Crystal & Space group & Case & Method & Result \\
\hline
Ir & No. 225 & brittle cleavage along a (111) sheet of Ga solutes occupying Ir lattice sites, 3.91 Ga atoms/nm² (1 per 4 primitive surface cells), charge-neutral supercell, cleaved between atomic layers 2.22 Å apart, Ga on the relaxed cleavage surface & r²SCAN & work function (of the face with Ga) 5.2 eV \\
MoSi2 & I4/mmm & cleavage through a sheet of Cu on Mo sites in the (001) plane, C11b structure, 2.44 Cu per nm² or 1 per 4 primitive cells of the plane, neutral cell, cut between atomic planes 1.33 Å apart, with Si outermost on both sides, with Cu on the relaxed surface after cleaving & r²SCAN & work function (of the face with Cu) 4.7 eV \\